[DFT-PBEsol] CoNi2Zn [P4/mmm], (110)-oriented surface, film 7.1 angstroms in thickness: D(E) averaged from about 0.2 eV below to about 0.2 eV above EF = 0.976 states/eV per atom, degree of spin polarisation around EF = -59.36 %, maximum local spin moment = 1.856 Bohr magnetons
[DFT-PBEsol] WTi3C4 [I4/mmm], (100) surface, 4.3 Å film (remark: doubtful): D(E) averaged from about 0.2 eV below to about 0.2 eV above EF = 0.403 states/eV per atom
[MVS] YCu2Zn [Pnma], (100)-oriented surface, film 10.2 angstroms in thickness: D(E) averaged from about 0.2 eV below to about 0.2 eV above EF = 0.416 states/eV per atom
[r2SCAN+rVV10] LaCoNiP2 [I-4m2]: D(E) averaged from about 0.2 eV below to about 0.2 eV above EF = 0.419 states/eV per atom, degree of spin polarisation around EF = 10.17 %, maximum local spin moment = 1.211 Bohr magnetons
[HSEsol] MgSc2Fe [P4/mmm], (110) surface, 8.8 Å film: D(E) averaged from about 0.2 eV below to about 0.2 eV above EF = 0.616 states/eV per atom
[DFT-PBEsol] Mo2N [Pmmn]: D(E) averaged from about 0.2 eV below to about 0.2 eV above EF = 0.369 states/eV per atom
[r2SCAN+SOC] Nb5Ga3 [I4/mcm], (101)-oriented surface, film 9.0 angstroms in thickness: D(E) averaged from about 0.2 eV below to about 0.2 eV above EF = 0.840 states/eV per atom
[sX-LDA] IrRhAl2 [Fm-3m], (110)-oriented surface, film 6.3 angstroms in thickness (remark: doubtful): D(E) averaged from about 0.2 eV below to about 0.2 eV above EF = 0.311 states/eV per atom
[rVV10] SnSiTe3 [P-31m], freestanding sheet, N = 2 layers: D(E) averaged from about 0.2 eV below to about 0.2 eV above EF = 0.426 states/eV per atom
[DFT-HSE06] Sc2SiS, (11-20) film, about 7 Å thick ({110} on the underlying cubic axes), with In for the outermost Sc (remark: doubtful): D(E) averaged from about 0.2 eV below to about 0.2 eV above EF = 0.147 states/eV per atom
[BEEF-vdW] CrGeO4 [I41md], (110) surface, 8.8 Å film: D(E) averaged from about 0.2 eV below to about 0.2 eV above EF = 0.317 states/eV per atom, degree of spin polarisation around EF = 100 %, maximum local spin moment = 2.330 Bohr magnetons
[DFT-HSE06] Rh3Sn4, thin (100)-oriented layer, ≈12-Å-thick layer (remark: doubtful): D(E) averaged from about 0.2 eV below to about 0.2 eV above EF = 0.339 states/eV per atom
[r2SCAN+D3(BJ)+SOC] Ti3Bi [I4/mcm], (101)-oriented surface, film 11.8 angstroms in thickness: D(E) averaged from about 0.2 eV below to about 0.2 eV above EF = 0.983 states/eV per atom
[DFT (LDA)] NbFe2Te3 [P21/m], sheet, 1 layer: D(E) averaged from about 0.2 eV below to about 0.2 eV above EF = 0.480 states/eV per atom, degree of spin polarisation around EF = -22.75 %, maximum local spin moment = 2.399 Bohr magnetons
[DFT-PBEsol] Ta6Mo, thin (10-11)-oriented layer, t_film ≈ 8 Å, surface ∥ parent {653}_cubic, outermost Ta → V: D(E) averaged from about 0.2 eV below to about 0.2 eV above EF = 1.163 states/eV per atom, degree of spin polarisation around EF = -3.49 %, maximum local spin moment = 1.089 Bohr magnetons
[DFT-PBEsol] Y4RhNi [C2/c], (001)-oriented surface, film 5.0 angstroms in thickness: D(E) averaged from about 0.2 eV below to about 0.2 eV above EF = 1.029 states/eV per atom
[vdW-DF-cx] Ag5Al4 [I4/mmm]: D(E) averaged from about 0.2 eV below to about 0.2 eV above EF = 0.351 states/eV per atom
[DFT-HSE06] ordered Ta1.5Nb0.5Mn [P4/mmm]: D(E) averaged from about 0.2 eV below to about 0.2 eV above EF = 0.376 states/eV per atom
[r2SCAN+SOC] Ta5VMo4 [P4/mmm]: D(E) averaged from about 0.2 eV below to about 0.2 eV above EF = 0.880 states/eV per atom
[SOGGA] BaMnRhP2 [I-4m2], (100)-oriented surface, film 7.8 angstroms in thickness: D(E) averaged from about 0.2 eV below to about 0.2 eV above EF = 0.575 states/eV per atom, degree of spin polarisation around EF = -40.05 %, maximum local spin moment = 2.882 Bohr magnetons
[DFT-HSE06] PtNi2Cu3 [P-6m2], (11-20)-oriented surface, film 7.7 angstroms in thickness: D(E) averaged from about 0.2 eV below to about 0.2 eV above EF = 0.218 states/eV per atom, degree of spin polarisation around EF = 6.74 %, maximum local spin moment = 0.950 Bohr magnetons
[DFT-r2SCAN] Mg2YGa4 [C2/c], (100) surface, 8.1 Å film: D(E) averaged from about 0.2 eV below to about 0.2 eV above EF = 0.455 states/eV per atom
[r2SCAN+rVV10] CaAg4Zn2 [I4/mmm], (101)-oriented surface, film 12.5 angstroms in thickness: D(E) averaged from about 0.2 eV below to about 0.2 eV above EF = 0.296 states/eV per atom
[DFT-r2SCAN] YHfP2 [R-3m]: D(E) averaged from about 0.2 eV below to about 0.2 eV above EF = 0.337 states/eV per atom, mean carrier speed at the Fermi energy = 7.128 10⁵ m/s